Crystal, Space group, Case, Method, Remark, Result
"atomic H adsorbed on hydroxylated monoclinic ZrO2(-111), with 4.5 bridging OH per nm²", -, coverage 0.75 per nm², rev-vdW-DF2//r2SCAN+rVV10, not checked against measurements; a bond of the surface opens, adsorption energy (negative if bound) -1.03 eV; adsorption energy (against half a free H2 molecule) 1.40 eV
"isolated Ag atom on free-standing monolayer 1H-MoS2 stretched biaxially by 6%, with two closest-spaced S vacancies on opposite faces", -, -, RPBE on r2SCAN+rVV10 geometries, the same calculation in r2SCAN+rVV10 missed its lab check, "binding energy (at its deepest site, against the free atom, positive if bound) 2.00 eV; energy relative to the free atom (at the transition state for passing through) -0.36 eV; energy relative to an adatom on the pristine sheet (at its deepest site) -1.65 eV; energy relative to an adatom on the pristine sheet (at the transition state for passing through) -0.01 eV"
Cu, Fm-3m, "cleavage fracture on a (111) plane decorated with Fe_Cu substitutional defects, 1 Fe per 4 primitive in-plane unit cells (planar density 4.52 × 10¹⁴ cm⁻²), electrically neutral cell, fracture plane between layers initially 2.06 Å apart", RPBE on rescaled r2SCAN geometries, not checked against measurements, "change in the rigid work of separation per Fe atom (from the pure crystal's) 0.17 eV; peak traction (in rigid separation, estimated at r2SCAN's peak opening) 18.0 GPa; relative change in the peak traction (from the pure crystal's, estimated at r2SCAN's peak opening) 4.1 %"
one Ru atom on a free-standing InSe monolayer missing one Se atom from its upper face, -, -, HSE06+rVV10 on r2SCAN+rVV10 geometries, not checked against measurements; assumes that the spin changes freely; leaving the opening costs more, barrier to pass through the sheet from its deepest site 4.04 eV
TaSi2, P6222, "Ru diffusion by exchange with a vacancy, Ta-site substitutional–vacancy pair, vacancy also on the Ta site", optB86b-vdW on r2SCAN geometries, not checked against measurements; an upper bound; activation energies built on it missed their lab check, migration barrier (along [001]) 5.64 eV; upper bound on the migration barrier (in all three dimensions) 5.82 eV; top of the highest hop in which the guest moves (above the lowest guest-vacancy pair) 4.05 eV
near-interfacial Si DB (back bonds to 2 O and 1 Si) in the SiO2/Si0.75Ge0.25(110) structure with Si0.75Ge0.25 constrained in-plane to the Si lattice, -, "1.4 Å into the amorphous SiO2 from interface 1, total charge -1, reaction: Si-H + H in a bond of the channel → bare Si + H2", HSE06 + transition-state theory with a kT/h prefactor, one path at one site in one model; the bonds that change differ from those named; this method missed its lab check, log10 of the zero-point-corrected forward rate per second (at 125 °C) -12.5; log10 of the zero-point-corrected forward rate per second (at 400 °C) -1.9
HCOO(a) → CO2(a) + H(a) on the Ru(10-15) facet, -, -, harmonic transition-state theory on RPBE//rev-vdW-DF2, -, "log10 of the forward rate constant in s⁻¹ (200 °C) 0.4; log10 of the forward rate constant in s⁻¹ (300 °C) 2.5; log10 of the forward rate constant in s⁻¹ (400 °C) 4.0; log10 of the backward rate constant in s⁻¹ (300 °C, per site at unit coverages) 5.9"
reaction W((CH3)3CN)2(N(CH3)2)2* + O* → W((CH3)3CN)2(CH3NCH2)(N(CH3)2)* + OH* on W(110), -, -, harmonic transition-state theory on optB88-vdW//rev-vdW-DF2, the same calculation in rev-vdW-DF2 missed its lab check on barriers, "log10 of the forward rate constant in s⁻¹ (200 °C, per site at unit coverages) -5.1; log10 of the forward rate constant in s⁻¹ (300 °C, per site at unit coverages) -2.0; log10 of the forward rate constant in s⁻¹ (400 °C, per site at unit coverages) 0.2; log10 of the backward rate constant in s⁻¹ (300 °C, per site at unit coverages) 0.3"